First-principles data

[r2SCAN] Pt2AgNiSi4 (Pm, monoclinic), (001) plane strained biaxially by +3%: average DOS within approximately ±0.2 eV of the Fermi level = 0.304 states/eV per atom, elastic strain energy = 14.79 meV per atom, average in-plane stress (σ_xx + σ_yy)/2 (tensile > 0) = 5.045 GPa
[PBEsol] thorium diselenide (P4/nmm, tetragonal): average DOS within approximately ±0.2 eV of the Fermi level = 0.223 states/eV per atom
[v2-sregTM] Ir3Te4 (R-3m, rhombohedral), biaxially strained by +1.6% in the (11-20) plane, cell otherwise fixed: average DOS within approximately ±0.2 eV of the Fermi level = 0.935 states/eV per atom
[WC] NiAu2Cu5 (Pmmm, orthorhombic), using the NiZn2Cu5 cell parameters: average DOS within approximately ±0.2 eV of the Fermi level = 0.379 states/eV per atom
[PBEsol] In2CoAu3Sn3 (P3m1) (remark: not the ground state): average DOS within approximately ±0.2 eV of the Fermi level = 0.767 states/eV per atom, spin polarization near E_F = -56.58 %, largest local magnetic moment (spin contribution) = 1.605 μB
[LDA+SOC] VPt (P4/nmm), on the lattice of VNi: average DOS within approximately ±0.2 eV of the Fermi level = 0.767 states/eV per atom
[LDA+U+SOC] LaLuNi4Ga2 (P-6m2, hexagonal): average DOS within approximately ±0.2 eV of the Fermi level = 0.581 states/eV per atom
[LDA] CoIn4Cu5 (P3m1, trigonal): average DOS within approximately ±0.2 eV of the Fermi level = 0.766 states/eV per atom, largest local magnetic moment (spin contribution) = 0.000 μB
[OFR2] VNbWRu3 (P4mm, tetragonal): average DOS within approximately ±0.2 eV of the Fermi level = 0.914 states/eV per atom
[v2-sregTM] V2CSb (P63/mmc, hexagonal), (0001) plane strained biaxially by +4.5%: average DOS within approximately ±0.2 eV of the Fermi level = 0.926 states/eV per atom
[PBEsol] Sc4PtNi2Ga (R-3m, rhombohedral): average DOS within approximately ±0.2 eV of the Fermi level = 0.652 states/eV per atom, G_Hill = 45.30 GPa, Hill Young's modulus E_H = 120.5 GPa, elastic stiffness coefficient c11 = 185.8 GPa, elastic stiffness coefficient c12 = 89.27 GPa, elastic stiffness coefficient c13 = 80.17 GPa
[HSE06] Y2AsSb (P3m1), at 1.5 GPa: average DOS within approximately ±0.2 eV of the Fermi level = 0.111 states/eV per atom